Simulation summary

rock salt AlN with In on 8.33% of the cation sites and Gd on 8.33% of the cation sites (stress-free, one quasi-random Al40In4Gd4N48 cell) was studied in r2SCAN+rVV10, where its effective coordination number of Al equals 5.6, its average bond distance of Al to its bonded neighbors equals 2.052 Å, its effective coordination number of Gd equals 5.9, its average bond distance of Gd to its bonded neighbors equals 2.281 Å, its effective coordination number of In equals 5.7 and its average bond distance of In to its bonded neighbors equals 2.199 Å.
layered hexagonal (held flat) Al0.75Sc0.25N with Mg on 8.33% of the cation sites and Hf on 8.33% of the cation sites (stress-free, one quasi-random Al28Sc12Hf4Mg4N48 cell) was studied in r2SCAN+rVV10, where its effective coordination number of Al equals 4.4, its average bond distance of Al to its bonded neighbors equals 1.974 Å, its effective coordination number of Hf equals 4.8, its average bond distance of Hf to its bonded neighbors equals 2.083 Å, its effective coordination number of Sc equals 4.9 and its average bond distance of Sc to its bonded neighbors equals 2.116 Å.